When intermetallic RuAl₂ (I4/mmm, no. 139) is calculated with LDA (remark: without LO-TO splitting), the highest optical phonon frequency at Γ is 453 1/cm.
We ran SG4 on BaAgO2 (Cmmm) (on the lattice of SrAgO2) and found that its near-Fermi-level density of states (DOS, window half-width ≈ 0.2 eV) is 0.388 states/eV per atom.
We ran PBEsol on K4STe (R-3m) (on the lattice of Rb4STe) and found that its computed Eg^dir is 1.740 eV.
We ran r2SCAN on fluorite-type PtSn2 (Fm-3m) (+2.4% biaxial strain in the (110) plane, other dimensions held) and found that its lowest zone-centre optic mode frequency (negative when imaginary) is 106.1 1/cm.
We ran HSE06 on intermetallic WPt₂Al (P4/mmm, no. 123) (remark: doubtful: it includes the strain energy of another functional's geometry) and found that its formation energy from the elements is -0.61 eV/atom.
We ran r2SCAN on ordered Ga₀.₃₇₅Al₀.₆₂₅ (Cmmm, no. 65) and found that its near-Fermi-level density of states (DOS, window half-width ≈ 0.2 eV) is 0.369 states/eV per atom.
When Ru3Zn (Pmmm) is calculated with PBEsol, the near-Fermi-level density of states (DOS, window half-width ≈ 0.2 eV) is 0.948 states/eV per atom, the average Fermi velocity is 4.053 10⁵ m/s, the Hill shear modulus is 125.2 GPa, the Young's modulus (Voigt–Reuss–Hill average) is 326.3 GPa, the free-carrier plasma energy averaged over all directions is 6.281 eV and the ⟨ρλ⟩ (orientational average) is 6.274 10⁻¹⁶ Ω m².
We ran HSE06 on BrH₂I₃Tl₂ (Fmm2, no. 42) (-0.5% isotropic strain within the (001) plane) and found that its longest center-to-vertex distance in the H coordination polyhedron is 1.900 Å.